Calculated properties

vacuum-separated HfO2 (100) slab containing 6 cation planes and constructed from the non-centrosymmetric orthorhombic structure (space group Pca2_1), polar axis along c, 2 NH3 adsorbed on each surface per 25 Å² cell | r2SCAN+rVV10 (remark: not checked against measurements; it may have no barrier to the lower form; only metastable) | distance between cation planes 1 and 2, counting inward from the surface (average of top and bottom faces): 2.626 angstrom | distance between cation planes 2 and 3, counting inward from the surface (average of top and bottom faces): 2.620 angstrom | distance between cation planes 3 and 4, counting inward from the surface (average of top and bottom faces): 2.618 angstrom
m-Hf0.5Zr0.5O2 (001) slab in vacuum (P21/c, 6 cation layers), 1 HCl adsorbed on each side of the slab per 27 Å² cell, alternating Hf and Zr cation planes | r2SCAN+rVV10 (remark: not checked against measurements; sensitive to the arrangement of H) | cation sublattice layer spacing L1–L2 (L1 at the face with the higher vacuum level E_vac): 2.560 angstrom | cation sublattice layer spacing L2–L3 (L1 at the face with the higher vacuum level E_vac): 2.592 angstrom | cation sublattice layer spacing L3–L4 (L1 at the face with the higher vacuum level E_vac): 2.591 angstrom | cation sublattice layer spacing L4–L5 (L1 at the face with the higher vacuum level E_vac): 2.592 angstrom | cation sublattice layer spacing L5–L6 (L1 at the face with the higher vacuum level E_vac): 2.563 angstrom